We ran r2SCAN on BiMg$_2$SbO$_6$ (No. 146) and found that its hole effective mass in the ab plane is 3.5 m_0 and its hole effective mass along the c axis is 2.3 m_0. When Fr2VTeSe2 (C2/m) is calculated with r²SCAN+rVV10, the effective mass of holes in the b direction is 3.6 m_0 and the m$_h$* (2° from c) is 16 m_0. We ran r²SCAN+rVV10 on C$_{12}$H$_{40}$As$_2$Mn$_3$N$_8$S$_8$ (No. 2) and found that its effective mass of holes in the b direction is 44 m_0. When CsScSiS$_4$ (No. 11) is calculated with r²SCAN+rVV10, the effective mass of holes in the b direction is 0.46 m_0 and the a-axis hole effective mass is 9.7 m_0. When Ag$_2$MnSnTe$_4$ (No. 121) is calculated with r²SCAN+rVV10, the hole effective mass in the ab plane is 0.71 m_0 and the hole effective mass along the c axis is 0.76 m_0. When V3IBr7 (Cm) is calculated with r²SCAN+U+rVV10, the a-axis hole effective mass is 4.6 m_0 and the effective mass of holes in the b direction is 9.8 m_0. We ran r2SCAN on NaSeH (No. 160) and found that its hole effective mass in the ab plane is 0.95 m_0 and its hole effective mass along the c axis is 1.9 m_0. We ran r²SCAN+rVV10 on C$_{15}$H$_{10}$Cl$_2$N$_4$O$_2$ (No. 2) and found that its hole mass 4° off the a-axis is 3.9 m_0 and its m$_h$* (5° from b*) is 34 m_0. When Cs$_5$CuPoO$_2$ (No. 123) is calculated with r²SCAN+rVV10, the hole effective mass in the ab plane is 2.0 m_0 and the hole effective mass along the c axis is 41 m_0. When C10H18N2O6Zn2 (P21/c) is calculated with r²SCAN+rVV10, the effective mass of holes in the b direction is 1.4 m_0, the hole mass 6° off the a-axis is 3.4 m_0 and the valence-band hole effective mass at an angle of 6° to the reciprocal axis c* is 9.7 m_0. We ran r²SCAN+rVV10 on HoYNBr$_3$ (No. 12) and found that its effective mass of holes in the b direction is 1.0 m_0. When KHg$_2$RhF$_8$ (No. 10) is calculated with r2SCAN, the effective hole mass 13° away from the [10$\bar{1}$] direction is 5.8 m_0, the hole effective mass along [101] is 12 m_0 and the effective mass of holes in the b direction is 29 m_0. We ran r2SCAN on CuPaS3 (Cmcm) and found that its hole effective mass along the c axis is 0.17 m_0, its a-axis hole effective mass is 0.37 m_0 and its effective mass of holes in the b direction is 1.6 m_0. We ran r2SCAN on CsZnPO4 (P21/c) and found that its effective mass of holes in the b direction is 12 m_0 and its hole eff. mass (12° from bc-plane normal) is 38 m_0. When LiNb3Rh4Bi4 (I-42m) is calculated with r2SCAN, the hole effective mass in the ab plane is 0.55 m_0 and the hole effective mass along the c axis is 8.5 m_0. When phenakite-type LiGaSiO$_4$ is calculated with r2SCAN, the hole effective mass in the ab plane is 9.0 m_0 and the hole effective mass along the c axis is 8.5 m_0. When C$_{15}$H$_9$N$_3$O$_2$ (No. 2) is calculated with r²SCAN+rVV10, the valence-band hole effective mass at an angle of 4° to the reciprocal axis c* is 2.6 m_0, the m$_h$* (3° from b) is 11 m_0 and the hole eff. mass (4° from bc-plane normal) is 21 m_0. When C$_4$H$_5$N$_3$ (No. 36) is calculated with r²SCAN+rVV10, the hole effective mass along the c axis is 12 m_0 and the effective mass of holes in the b direction is 42 m_0. When ErBiW$_2$O$_9$ (No. 62) is calculated with r2SCAN, the hole effective mass along the c axis is 2.4 m_0 and the effective mass of holes in the b direction is 3.4 m_0. When Rb$_3$K$_2$NaBr$_6$ (No. 12) is calculated with r²SCAN+rVV10, the effective hole mass 8° away from the [101] direction is 3.2 m_0 and the effective mass of holes in the plane normal to that direction is 3.4 m_0. When NaPbAlF6 (P-31c) is calculated with r2SCAN, the hole effective mass in the ab plane is 1.8 m_0 and the hole effective mass along the c axis is 1.0 m_0. When monoclinic Rb2Te3U (No. 12) is calculated with r²SCAN+rVV10, the hole mass 4° off the a-axis is 2.9 m_0, the effective mass of holes in the b direction is 3.0 m_0 and the valence-band hole effective mass at an angle of 4° to the reciprocal axis c* is 14 m_0. We ran r²SCAN+rVV10 on C$_{30}$H$_{30}$O$_6$S$_2$ (No. 5) and found that its effective mass of holes in the b direction is 4.3 m_0. When K3MoCl6 (P21/c) is calculated with r²SCAN+U+rVV10, the hole mass 3° off the a-axis is 7.5 m_0 and the effective mass of holes in the b direction is 16 m_0.